First-principles data

When a complex of substitutional S on the N site and substitutional Fe on the Ga site (S_N–Fe_Ga) in gallium(III) nitride (GaN) (charge 0, spin 2, about Cs symmetry, nucleus: Ga with 4 N at 1.91 to 1.97 Å, 3.15 Å from the atom with the most spin, mean of 2 alike) is calculated with PBEsol on HSE06 geometries (remark: the isotropic part lacks core polarization), the A_iso(⁶⁹Ga) is 20.6 MHz and the axial hyperfine coupling constant b of ⁶⁹Ga (with A∥ = a + 2b) is 1.08 MHz.

We ran CCSD(T)//ωB97X-D3(BJ) on the [M − F]⁻ channel of gas-phase DEA to M = AlF₃(py), yielding AlF₂(py)⁻ (py: pyridine) (remark: not checked against measurements; a ground state's spin is unsure) and found that its thermochemical threshold at 0 K is 6.18 eV.

When the aqueous conversion of [Ba(C3H2O4)(H2O)8] (tricapped trigonal prismatic, singlet, ligand bound by 1 carboxyl O) to [Ba(C3H2O4)(H2O)7] (dodecahedral, singlet, ligand bound by 1 carboxyl O) (balanced by liquid water; ligand, in any protonation state: malonate) is calculated with LC-ωPBE-D3(BJ)/SMD//B3LYP-D4 with no outer waters (remark: not checked against measurements), the standard ΔG at 25 °C is -20.4 kJ/mol.

When Ge–Si oxidation by H₂O₂(aq) in SiGe modeled as the GeH₂(SiH₃)-SiH₃ cluster (+2 explicit H2O, 1 M etchant, 1-step oxidation, alternative to the lowest route found) is calculated with DLPNO-CCSD(T)/CBS//B3LYP-D4 plus ωB97M-V/SMD solvation (remark: this method missed its lab check; ωB97M-V's barriers for Ge and SiGe are far above those from measured etch rates), the Gibbs free energy of activation ΔG‡ at 25 °C for the greatest climb from the reactants or any previously reached minimum is 142.0 kJ/mol.

We ran DD-PBE0 on r²SCAN+rVV10 geometries on anatase TiO₂ co-doped with 3 P and 1 Li on Ti sites per 16 formula units (most stable arrangement identified, P1 cell fully relaxed at 0 GPa) (remark: not checked against measurements) and found that its computed VBM–CBM gap is 4.36 eV.

When Cu on Zr's site in ZrSiO4 [I41/amd] is calculated with DFT (r2SCAN) (remark: the spin is unsure), the Cu local moment for q = -1 (PAW sphere) is 0.98 μ_B and the Cu local moment for q = -2 (PAW sphere) is 0.77 μ_B.

We ran hybrid DFT (HSE06) on a complex of the H interstitial and substitutional Si on the As site (Hᵢ–Si_As) in cubic boron arsenide [F4̄3m] (minimum-energy configuration at every charge state) (remark: not checked against measurements) and found that its hydrostatic strain-induced shift in formation energy for charge state q = 0 at ΔV/V = -1.5% is 59 meV, its hydrostatic strain-induced shift in formation energy for charge state q = 0 at ΔV/V = +1.5% is -61 meV, its formation energy shift for q = 0 under -2% in-plane biaxial strain on (001), energetically preferred orientation is 90 meV, its strain-induced shift in formation energy for the lowest-energy defect orientation, uniaxial stress along [110], -1% strain, q = 0 is 7 meV and its strain-induced shift in formation energy for the lowest-energy defect orientation, uniaxial stress along [110], +1% strain, q = 0 is -61 meV.

When interstitial H near the interface of GeO2 on Ge(001) (7.7 Å into the Ge from interface 2, bonded to 2 Ge at charge +1, bonded to 1 Ge at charge -1) is calculated with TASK (remark: one site in one model; its depth differs with its charge; the same calculation in HSE06 missed its lab check), the thermodynamic charge-state transition energy (+1/-1) from the top of the germanium valence band is 0.29 eV.

We ran HSE06//r²SCAN+rVV10 on the reaction H(surface) + HCl(g) → Cl(surface) + H2(g) on diamond(100)-(2×1), with one H on each dimer atom, after replacing 11.9 H per nm² by Cl (A = 1.01 nm² per surface cell) (remark: r2SCAN+rVV10 missed its lab check on metals) and found that its mean reaction energy between zero coverage and this coverage is 1.81 eV and its mean reaction energy between 7.9 nm⁻² and this coverage is 3.35 eV.

When the reaction B-O + H2 → B-H + H-O of one molecule with one B-O bond in borosilicate glass with an atomic ratio B:Si = 4:15 (modeled as Si₃₀B₈O₇₂) (final state, r(B–O) = 1.38 Å before reaction, one bond chosen for a low product energy, attacked BO_3, leaving OB_2, angle to the bond 130°) is calculated with r²SCAN+rVV10 (remark: the glass is a bond-switching model), the Bader atomic charge Q of the attacked boron centre is 2.24 e, the partial charge (Bader) on the leaving O is -1.44 e, the Bader charge q of the attacking H from the incoming molecule is -0.62 e and the net atomic charge of the transferred H from Bader analysis is 0.65 e.

When the reaction SiH2I2* → SiHI2* + H* on Si-terminated C54-TiSi2(111) precovered with 15.4 F per nm² (1.36 nm² cell) is calculated with rev-vdW-DF2 (remark: this method missed its lab check on clean surfaces' barriers; the surface itself rearranges; the layer rearranges into a lower form than its reference; the layer has a lower arrangement that the search missed; counts from the reactant's rearranged layer; the top may be too high, as its layer is in a higher form than the reactant's; may include a further rebuilding of the surface), the barrier height from the adsorbed reactant to the transition state is 1.21 eV.

We ran DFT (PBEsol) on randomly placed Ge atoms on Al sites in aluminum (Al) [Fm3̄m] (concentration of 5.8 per 100 host sites) and found that its density of states at the Fermi level is 0.41 states/(eV atom).

When an O vacancy (charge +1) in amorphous In-Ga-O with In:Ga = 1:2 is calculated with HSE06 on r²SCAN geometries (remark: not checked against measurements; a learned potential made the glass; such forms are almost never the stable ones; some sites may ionize in a larger cell), the second-moment width √M2 of the whole EPR spectrum from In, Ga and H hyperfine couplings (mean value for 28 sites) is 182.5 mT, the lowest root-mean-square width of the overall ESR hyperfine envelope from In, Ga and H nuclei among 28 sites is 50.1 mT, the square root of the second central moment of the full In, Ga and H EPR hyperfine pattern, maximum over 28 sites is 670.2 mT and the 1σ spread over 28 sites in the rms width of the full EPR spectrum due to In, Ga and H hyperfine splittings is 151.8 mT.

We ran DFT (r2SCAN) on substitutional Zn on the Hf site (Zn_Hf) in hafnium monocarbide (HfC) [Fm3̄m] and found that its Bader charge on Zn is 0.99 e, its atomic magnetic moment of zinc is 0 μ_B, its trace of the relaxation volume tensor is -0.6 Å^3 and its shortest Zn-C interatomic distance is 2.37 Å.

When the aqueous reaction H2O2 + H10O7Si5 (SMILES O[Si]1(O)O[SiH2]O[SiH2]O[SiH2]O[SiH2]O1) → Si(OH)2(OOH)(OSiH2OSiH2OSiH2OSiH2OH) (non-ionized species at 1 mol·L⁻¹ in pure water, solvent not modeled explicitly) is calculated with ωB97M-V/C-PCM//B3LYP-D4 (remark: checked against only a few measurements), the free energy of reaction ΔGr (T = 25 °C) is 47.7 kJ/mol.

When BP (F-43m) with Ge on 3.12% of the P sites (1.3×10²¹ cm⁻³) (periodic array of neutral dopants, at the undoped r2SCAN lattice, no spin-orbit coupling) is calculated with TASK on r²SCAN geometries (remark: the same calculation in HSE06 missed its lab check), the computed doped-minus-undoped band gap difference using the host-like band edges is -0.119 eV.

When α-Ga₂O₃:Ta (R-3c) with Ta_Ga on 3.12% of Ga sites, 1.3×10²¹ cm⁻³ (periodic neutral dopants, r2SCAN lattice of the undoped material, dopant site symmetry 1, SOC not included) is calculated with TASK on r²SCAN geometries (remark: not checked against measurements; another form is close in energy, and other methods may prefer it; dopant states pin the Fermi level, so the carrier count is an estimate), the band centre of the lowest spin-majority Ta d band within the conduction band, measured from the valence band maximum is 4.81 eV, the Ed,min − EV for the lowest majority-spin Ta d level in the conduction band is 4.80 eV, the top of the lowest majority-spin Ta d level in the conduction band above the valence band edge is 4.82 eV, the occupancy of the lowest majority-spin Ta d resonance in the conduction band is 100 % and the Ta site-projected fraction of the lowest majority-channel Ta d-like CB state is 77 %.

We ran DFT (r2SCAN) on interstitial O near the interface of amorphous HfO2 on amorphous InGaZnO4 (0.8 Å into the amorphous HfO2 from interface 2, bonded to 1 Hf + 1 In + 1 O at charge 0, bonded to 3 Hf + 1 In at charge -2, Fermi level at the VBM of amorphous InGaZnO4, against O2 molecules) (remark: one site in one model; not converged with the cell's size; not checked against measurements) and found that its formation energy for a defect charge of -2 is 3.19 eV.

We ran DFT (r2SCAN) on the recoil ejection of Mg from the surface of clean MgO(100) surface (kick 25° from the outward normal at a random open azimuth to the Mg atom with 5 Mg-O bonds to the surface, 0.04 Å below the highest atom, 1.41 nm² cell at 0 K) (remark: on a coarse k-mesh that may miss the band edges) and found that its computed slab Eg before the momentum kick is 4.14 eV.

When the band of the antisymmetric C-H stretch of CH3 bonded to O (2 modes per cell) at the reacting site before the step OMe* → O* + CH3* (earlier: OMe is adsorbed alone) on Rh(111) (clean) (A_cell = 1.0 nm²) is calculated with rev-vdW-DF2 (remark: not checked against measurements), the integrated IR absorption intensity per cell, polarised along the surface normal is 0.0 km/mol.

We ran PBEsol on r²SCAN geometries on B at an Zr site in a-Ni₅₀Zr₅₀ (mean of the per-site values) (remark: not checked against measurements; a learned potential made the glass; only 2 sites gave a value) and found that its substitutional formation energy referenced to bulk B and bulk Zr is 0.24 eV.

When substitutional Cr on the Ti site (Cr_Ti) in tetragonal STO (spin state with total moment 2 μB for defect charge 0 and 3 μB for defect charge -1) is calculated with DD-r²SCAN (remark: the carrier changes its orbital on the way; depends on the cell's size; may include a distortion of the host itself; from an extrapolated curve; such barriers missed their lab check, and real ones can be far lower), the classical hole capture barrier at charge -1 from the configuration coordinate diagram is 0.02 eV.

When the reaction Mo((CH3)3CN)2(N(CH3)2)2* + O* → Mo((CH3)3CN)2(CH3NCH2)(N(CH3)2)* + OH* on Mo(321) precovered with 7.8 O per nm² (lateral cell area: 1.67 nm²) is calculated with RPBE//rev-vdW-DF2 (remark: the layer rearranges into a higher form than its reference, and a lower one may exist; it may split as it lands), the energy barrier measured from the isolated adsorbed reactants is 1.92 eV.

We ran rev-vdW-DF2 on the band of the Si-O stretch of O bonded to three Hf and Si (mixed with the bend of OH bonded to two Hf; 2 modes per cell) at the reacting site after the step O-H* + Si2Cl6 → O-Si(SiCl3)Cl2* + HCl (SiCl3 = trichlorosilyl) on OH-covered monoclinic HfO₂(1̄11) (2.3 terminal OH nm⁻², 2.3 bridging OH nm⁻²) (A_cell = 1.3 nm²) (remark: the product may have lower forms) and found that its average bond length for the stretching mode is 1.788 Å.

When an O atom (bonded to 4 In; to 3 In without the defect; 2.77 Å from the defect) at an O vacancy holding one H (charge -1; as H on metal; the missing O was bonded to 4 In; nearest metals In at 1.9 Å, In at 1.9 Å, In at 2.2 Å, In at 2.7 Å and In at 3.9 Å) in amorphous multicomponent oxide with In, Ga and Zn cations in a mole ratio of 4:1:1 is calculated with DFT (r2SCAN) (remark: such values missed their lab check; a learned potential made the glass; it may ionize in a larger cell; metals trap two of the electrons, and in HSE06 such forms are almost never as stable as charge +1), the ¹⁷O quadrupolar coupling constant C_Q is 2.95 MHz and the electric field gradient asymmetry parameter is 0.72.

When an N atom (in NH2; bonded to 2 H, and to In of the surface) of the adsorbed product of the step NH3 → NH2* + H* (NH3 dissociates at a bond to H) on clean InAs(110) (areal coverage of 0.64 per square nanometer) is calculated with r²SCAN+rVV10 (remark: the product may have lower forms), the interatomic distance between bonded N and H atoms is 1.02 Å, the N–In(surf) bond length is 2.07 Å and the height above the topmost non-hydrogen atom of the adsorbate-free surface is 1.5 Å.

When Ga on Si's site next to interstitial Li in alpha-quartz SiO2 [P3221] (charge -1, spin 1/2, about C1 symmetry, nucleus: Ga with 4 O at 1.85 to 2.11 Å, part of the defect and with the most spin) is calculated with hybrid DFT (HSE06) (remark: this charge is never the stable one), the nuclear quadrupole coupling constant (NQCC) of gallium-69 is 29.5 MHz, the asymmetry parameter η is 0.35, the integrated spin magnetization in the atom's Voronoi volume is 0.477 electrons, the atomic s spin population ρs (PAW sphere) is 0.208 electrons, the PAW-sphere p spin population of the atom is 0.090 electrons and the d contribution to the site's PAW-sphere spin magnetisation is 0.010 electrons.

We ran rev-vdW-DF2//r²SCAN+rVV10 on the reaction ZnBr* + F* → ZnFBr(g) at the added Zn atom (originally bonded to 5 F) on ZnF₂(110) with an extra ZnF₂ formula unit (A = 1.65 nm² per surface cell) (remark: not checked against measurements) and found that its desorption energy of the etching product is 1.60 eV.

When the protonolysis reaction WOCl₄(g) + PH₃(g) → WO(PH₂)Cl₃(g) + HCl(g) is calculated with PW6B95-D3(BJ)//ωB97X-D3(BJ) (remark: the same calculation in ωB97M-V missed its lab check on activation energies), the H(TS) − H(separated reactants) at 298 K on the singlet (S = 0) surface is 65.8 kJ/mol.

When an O atom (bonded to 3 In; 3.75 Å from the defect) at an O vacancy (charge +2; the missing O was bonded to 4 In; nearest metals In at 2.1 Å, In at 2.1 Å, In at 2.6 Å, In at 3.0 Å and In at 3.5 Å) in a-In₂O₃ is calculated with LAK on r²SCAN geometries (remark: such values missed their lab check; a learned potential made the glass), the ¹⁷O quadrupolar coupling constant C_Q is 4.78 MHz.

When a complex of the H interstitial and substitutional Zn on the Cu site (Hᵢ–Zn_Cu) in copper(I) oxide (Cu₂O) [Pn3̄m] (minimum-energy configuration at every charge state) is calculated with hybrid DFT (HSE06) (remark: the supercell may bias an open shell's anisotropy; not checked against measurements), the ΔE^f (q = +1, EF = Ev, hydrostatic, ΔV/V0 = -1.5%) is 55 meV, the ΔE^f (q = +1, EF = Ev, hydrostatic, ΔV/V0 = +1.5%) is -55 meV, the formation energy shift for q = +1 at EF = EV under -2% in-plane biaxial strain on (001), energetically preferred orientation is 14 meV, the formation energy shift for q = +1 at EF = EV under +2% in-plane biaxial strain on (001), energetically preferred orientation is 41 meV, the E_form(ε = -1%) − E_form(ε = 0), uniaxial σ ∥ [110], q = +1, EF = EV, lowest-energy orientation is 6 meV and the E_form(ε = +1%) − E_form(ε = 0), uniaxial σ ∥ [110], q = +1, EF = EV, lowest-energy orientation is 5 meV.

We ran RPBE//rev-vdW-DF2 on Si3H8 adsorbed on Si-terminated CoSi2(111) precovered with 1.8 PF3 per nm² (1.12 nm² cell) (remark: the same calculation in rev-vdW-DF2 missed its lab check on clean surfaces) and found that its adsorption energy ΔE_ads (exothermic negative) is 0.30 eV and its adsorption energy penalty vs. the clean surface (positive = weaker binding) is 0.02 eV.